Task: estimate the ωB97M-V/SMD//B3LYP-D4 result for the first transition state in the aqueous cleavage of the Sn-O bond of Sn(OH)3-OSn(OH)2CH3 (a cluster model of a tin-oxo resist) by HCl (3 further explicit waters, etchant at 1 mol/L, its parts already together, a path on which the metal first binds the new group; at this point: Sn-Cl forms).
Answer: Sn-O Wiberg bond order (bond to the leaving group) 0.37 and Sn-Cl Wiberg bond order (forming bond) 0.14

Task: estimate the RPBE on r2SCAN geometries result for amorphous W₅₀Si₂₀N₃₀ with one W atom replaced by P (mean across local environments, one per site) (remark: not checked against measurements; a learned potential made the glass; some hops differ from the host atom's; some hops don't start from their lowest state; only 2 sites gave a value; sites were chosen for an easy hop of the host's atom).
Answer: binding energy to a neighbouring W vacancy (positive if they attract) 0.47 eV and activation energy of the vacancy hop relative to W's own (barrier difference less binding) -0.78 eV